First-principles data

Hf6TlBi (space group Fm-3m)
functional: DFT-r2SCAN
mass per unit volume: 13.99 g/cm3
E_coh: 5.34 eV atom⁻¹
N(EF): 0.763 per eV per atom

Lu2CI2 (space group R-3m)
functional: r2SCAN+D4
electron band mass: 0.49 m_e

Li3CrF4 (space group P4/mmm)
functional: r2SCAN+U
mass per unit volume: 2.66 g/cm3
formation energy with respect to competing phases: 333 meV per atom
N(EF): 0.13 per eV per atom

LiPdCdIn (space group F-43m)
functional: DFT-r2SCAN
ΔEf: -0.49 eV atom⁻¹

Ac2GeTe7 (space group Cmm2)
functional: vdW-DF3-opt2
average volume per atom: 33.0 Å^3/atom

Sb2IBrF4 (space group Pm)
functional: HSE06 with spin-orbit coupling
CB-edge spin splitting Δc from HSE06: 271 meV
Eg (HSE06+SOC): 3.76 eV
fraction of the valence-band-edge spin texture along a single axis (HSE06): 87 %
VBM spin splitting (HSE06): 80 meV
HSE06 valence-band-edge Rashba constant: 0.24 eV Å
difference between the minimum direct gap and the fundamental gap (HSE06+SOC): 0.16 eV

ScRhBi (space group F-43m)
functional: DFT-r2SCAN
r2SCAN electron-phonon resistivity at 300 K in the lowest-resistivity direction: 30.39 uOhm cm

Hf3Zr3RuIn2 (space group P-62m)
functional: isotropic Eliashberg theory in r2SCAN
superconducting transition temperature from isotropic Eliashberg theory: 5.4 K

Na2Ba4O4(O2) (space group R3m)
functional: DFT-r2SCAN
ΔEf: -2.19 eV atom⁻¹

Tl4CaF6 (space group R-3)
functional: DFT-r2SCAN
remark: without LO-TO splitting
top zone-centre optical mode: 392 cm⁻¹

TaAs2S2 (space group R3m)
functional: r2SCAN+D3
mass per unit volume: 6.20 g/cm3
N(EF): 0.546 per eV per atom

HgZnI4 (space group P21/m)
functional: vdW-DF-cx
average volume per atom: 37.8 Å^3/atom

CuAuI2 (space group I-42d)
functional: DD-r2SCANH with spin-orbit coupling
DD-r2SCANH minimum direct gap minus fundamental gap: 0.00 eV

orthorhombic SrSnO3 (space group Pnma)
functional: DFT-r2SCAN
clamped-ion permittivity ε∞ computed with the r2SCAN functional: 3.96

Ba2NiPdH6 (space group Fm-3m)
functional: DFT-r2SCAN
ΔEf: -0.48 eV atom⁻¹

MgHgCd (space group I4mm)
functional: DFT-r2SCAN
total solar absorptance of a smooth, flat surface: 12 %
LSPR quality factor −ε′/ε″ (λ = 300 nm): 3.44
reflectance at 300 nm: 83 %
daylight transmittance at a film thickness of 10 nm: 21 %
reflectance contrast between polarisations at 300 nm: 2 points
ratio of the second-largest to the largest principal plasma energy: 1